According to r²SCAN, an yttrium dopant on a hafnium site neighboring hydrogen in an interstitial position (Y_{Hf}–H_{i}) in monoclinic HfO2 [P2_1/c, #14] (total spin moment of 0 μB in the 0 charge state and 1 μB in the -1 charge state) (remark: one charge is never the lowest (negative U); one charge would lose its carrier to a band; this method missed its lab check) has a transition level above valence band (0/-1) of 4.73 eV and a transition level below conduction band (0/-1) of -0.14 eV. According to r2SCAN molecular dynamics, the Si primary knock-on atom (PKA) in Si2N2O (sinoite, axes c < b < a, struck atom with 3 N and 1 O bonds, 200-atom supercell at 0 K, kick tilted about 3° from [001], 12° from aiming at a bonded neighbour, straight-line impact parameter 0.2 Å relative to the Si atom 4.8 Å ahead, single MD run after a 22.6 eV kick) has a potential energy over the perfect crystal's (at 3.61 fs) of 5.67 eV, a potential energy over the perfect crystal's (at 5.45 fs) of 10.09 eV, a potential energy over the perfect crystal's (at 7.49 fs) of 9.03 eV, a potential energy over the perfect crystal's (at 11.2 fs) of 9.36 eV, a potential energy over the perfect crystal's (at 16.95 fs) of 13.65 eV and a potential energy over the perfect crystal's (at 25.17 fs) of 15.59 eV. According to PW6B95-D3(BJ)//ωB97X-D3(BJ), the gas-phase oxidative addition Rh(C2H4)Cp + HF → RhH(C2H4)CpF (remark: the same calculation in ωB97M-V missed its lab check on activation energies) has an activation enthalpy at 298 K (from separated reactants, singlet path) of 22.8 kJ/mol. According to ωB97M-V/SMD//B3LYP-D4, the Si-N hydrolysis step in acidic wet etching of SiBN (modeled by the SiF3-NHBH2 cluster) with aqueous H3O⁺ (associative attack at 1 molar etchant, with 3 more water molecules included explicitly) (remark: this method missed its lab check; probably too high, as the hydronium must stay beside the bond; ωB97M-V's Si-N barriers are far below those from measured etch rates) has a gas-phase electronic part of the Gibbs energy barrier at 25 °C of 136.7 kJ/mol, a continuum solvation part of the Gibbs energy barrier at 25 °C of -115.7 kJ/mol, a zero-point part of the Gibbs energy barrier at 25 °C of 12.3 kJ/mol, a thermal enthalpy part of the Gibbs energy barrier at 25 °C of -2.7 kJ/mol and an entropic (-TΔS) part of the Gibbs energy barrier at 25 °C of 57.7 kJ/mol. According to DD-r2SCAN, a silicon dopant on an aluminum site neighboring a missing nitrogen atom (Si_{Al}–V_{N}) in w-AlN (total spin moment of 1 μB in the -1 charge state and 0 μB in the -2 charge state, with a metastable structure in the -2 charge state) (remark: one charge is never the lowest (negative U); a lower electronic state was found; such values missed their lab check) has an emission width at 0 K (hole capture at charge -2) of 0.55 eV. At the RPBE on rescaled r2SCAN geometries level, P trapped at a vacancy of Al in Ni3Al [Pm-3m] (remark: not checked against measurements; run without spin, though r2SCAN would give the crystal moments) shows a log10 of the vacancies per host atom needed to trap half of the P (100 °C) of -44.9, a log10 of the vacancies per host atom needed to trap half of the P (400 °C) of -25.8 and a log10 of the vacancies per host atom needed to trap half of the P (800 °C) of -16.9. According to harmonic transition-state theory on r2SCAN+rVV10//rev-vdW-DF2, AlH(CH3)2(a) → Al(CH3)2(a) + H(a) on Al-terminated Al3Ti(110) predosed to a coverage of 10.0 Cl atoms/nm² (periodic surface cell of 1.4 square nanometres) (remark: the same calculation in rev-vdW-DF2 missed its lab check on clean surfaces' barriers; the surface itself rearranges; the layer rearranges into a lower form than its reference; an adsorbed state may be short-lived; the layer has a lower arrangement that the search missed; the barrier may be far too high, as the path may not begin at the reactant's lowest pose; the saddle has no imaginary mode on a rigid slab; may include a further rebuilding of the surface) has a log10 of the backward rate constant in s⁻¹ (300 °C, per site at unit coverages) of 1.5. At the HSE06 level, a germanium dopant on a silicon site neighboring a vanadium dopant on a silicon site in 4H-SiC [P6_3mc, #186] (4H polytype, charge 0, spin 1/2, on the hexagonal site of Si and the quasi-cubic site of Si, about Cs symmetry, nucleus: C with 3 Si at 1.86 to 1.89 Å and 1 V at 1.95 Å, 1.95 Å from the atom with the most spin) shows a principal ¹³C hyperfine value (smallest in size) of -17.0 MHz, a principal ¹³C hyperfine value (middle in size) of -18.4 MHz, a principal ¹³C hyperfine value (largest in size) of -20.3 MHz and a core-polarization part of the isotropic ¹³C hyperfine coupling of 4.12 MHz. According to r²SCAN, interstitial H in amorphous In-Ta oxide (In:Ta = 5:1) (mean over sites) (remark: a learned potential made the glass; not checked against measurements; in r2SCAN it would probably ionise first at most sites) has a lowest single-hop barrier (charge -1, H moves among the metals) of 0.96 eV. According to RPBE on r2SCAN geometries, one impact of a neutral 15 eV Ar atom on bare W(110) plus 14.2 F/nm² (incident along the normal, aimed at a point 0.1 Å from the middle of the widest gap between the top atoms, on a line that passes 1.92 Å from F 1.6 Å above the top and 1.74 Å from F 1.2 Å above the top, slab at 0 K) (remark: not checked against measurements; one trajectory, not a mean) has a lasting energy change (of the relaxed slab and whatever left it, at rest, over the untouched slab and the free projectile) of 0.48 eV. According to TASK on r2SCAN geometries, GaAs (F-43m) with Hg on 3.12% of the Ga sites (6.9×10²⁰ cm⁻³) (periodic array of neutral dopants, at the undoped r2SCAN lattice, no spin-orbit coupling) (remark: the same calculation in HSE06 missed its lab check) has a rise of the absorption edge of 0.262 eV, an optical effective mass of the holes of 0.409 m_e and a unscreened plasma energy of 1.52 eV. At the r²SCAN level, an extra Br atom in amorphous WSi2 (in one cell, at the most stable site, with nearby atoms W 2.48, W 2.52, Si 2.81, Si 2.81 Å away, without zero-point energy) (remark: not checked against measurements; a site's energy may be too low, if the glass itself settled; a most stable site has a host atom moved to another place, and a lower one may have been missed; a learned potential made the glass) shows a solution energy at the most stable site (per atom, from Br2 gas) of 1.26 eV.